DFT results

Q: What does optPBE-vdW give for MoW5S3Te9 (space group P3, #143) (close pair) (remark: doubtful: it includes the strain energy of another functional's geometry)?
A: The defect pairing energy (negative when pairing is favourable) is 0.008 eV.

Q: What does DFT-r2SCAN give for a (11-20)-oriented surface of Pb5Se2Te3 (space group R-3m, #166) (4.5 Å film)?
A: The E_surf is 0.22 J m-2.